First-principles data

crystal; space group; case; functional; computed band-gap energy [eV]
GaPSSe3; P1, No. 1; (001) biaxial strain, ε = +1.5%; HISS; 3.04